Computed values

Formula  Space group  System  Method  Result
Mg1 Ni1 O7 P2  P-1, no. 2  at 600 K  r²SCAN+U  lattice thermal conductivity κL in the a direction 2.7 W/mK; κ_lat (b axis) 3.3 W/mK; κph ∥ c 3.2 W/mK
Cd2 S1 Se1  I-42d, no. 122  at 300 K  r²SCAN+rVV10  lattice thermal conductivity κL in the a direction 6.1 W/mK; κ_lat (b axis) 6.1 W/mK; κph ∥ c 6.2 W/mK
chalcopyrite Ga2AsP  I-42d  at 600 K  DFT (r2SCAN)  lattice thermal conductivity (kL) 18 W/mK; phonon thermal conductivity of the isotopically pure crystal 18 W/mK; lattice contribution to the thermal conductivity with 100 nm grains 7.5 W/mK; lattice thermal diffusivity 9.6 mm²/s; constant-volume heat capacity 1.88 MJ/(m³ K); anharmonic linewidth/frequency (heat-capacity-weighted, %) 1.3
Al1 Ga1 Se6 Zn3  R3, no. 146  at 300 K  DFT (r2SCAN)  lattice thermal conductivity (kL) 6.5 W/mK; phonon thermal conductivity of the isotopically pure crystal 6.6 W/mK; lattice contribution to the thermal conductivity with 100 nm grains 2.8 W/mK; lattice thermal diffusivity 4.0 mm²/s; constant-volume heat capacity 1.62 MJ/(m³ K); anharmonic linewidth/frequency (heat-capacity-weighted, %) 1.3
Al3 B4 In1 O12  R32, no. 155  at 600 K  DFT (r2SCAN)  lattice thermal conductivity κL in the a direction 5.3 W/mK; κ_lat (b axis) 5.3 W/mK; κph ∥ c 5.5 W/mK
GaAs (gallium arsenide)  P4_2/mnm, no. 136  at 600 K  r²SCAN+rVV10  lattice thermal conductivity (kL) 9.8 W/mK; phonon thermal conductivity of the isotopically pure crystal 9.8 W/mK; lattice contribution to the thermal conductivity with 100 nm grains 5.9 W/mK; lattice thermal diffusivity 5.7 mm²/s; constant-volume heat capacity 1.71 MJ/(m³ K); anharmonic linewidth/frequency (heat-capacity-weighted, %) 1.6
alpha-NaFeO2-type potassium bismuth sulfide  -  at 300 K  r²SCAN+rVV10  lattice thermal conductivity (kL) 2.1 W/mK; phonon thermal conductivity of the isotopically pure crystal 2.1 W/mK; lattice contribution to the thermal conductivity with 100 nm grains 1.7 W/mK; lattice thermal diffusivity 1.4 mm²/s; constant-volume heat capacity 1.47 MJ/(m³ K); anharmonic linewidth/frequency (heat-capacity-weighted, %) 5.8
MnHfSe4  P2/m  at 600 K  r²SCAN+rVV10  lattice thermal conductivity (kL) 2.4 W/mK; phonon thermal conductivity of the isotopically pure crystal 2.4 W/mK; lattice contribution to the thermal conductivity with 100 nm grains 1.8 W/mK; lattice thermal diffusivity 1.4 mm²/s; constant-volume heat capacity 1.76 MJ/(m³ K); anharmonic linewidth/frequency (heat-capacity-weighted, %) 4.1
B2 O4 V1  C2/c, no. 15  at 300 K  r²SCAN+U  lattice thermal conductivity κL in the a direction 38 W/mK; κ_lat (b axis) 40 W/mK; κph ∥ c 51 W/mK
Al1 P1 S3 Se1  P1, no. 1  at 300 K  DFT (r2SCAN)  lattice thermal conductivity κL in the a direction 5.8 W/mK; κ_lat (b axis) 5.5 W/mK; κph ∥ c 6.5 W/mK
Pt2 S3 Se1  C2/m, no. 12  at 300 K  r²SCAN+rVV10  lattice thermal conductivity κL in the a direction 38 W/mK; κ_lat (b axis) 110 W/mK; κph ∥ c 82 W/mK
Li4FeN2 (lithium nitridoferrate(II))  P-1, no. 2  at 300 K  DFT (r2SCAN)  lattice thermal conductivity (kL) 3.8 W/mK; phonon thermal conductivity of the isotopically pure crystal 3.8 W/mK; lattice contribution to the thermal conductivity with 100 nm grains 3.0 W/mK; lattice thermal diffusivity 1.5 mm²/s; constant-volume heat capacity 2.59 MJ/(m³ K); anharmonic linewidth/frequency (heat-capacity-weighted, %) 4.2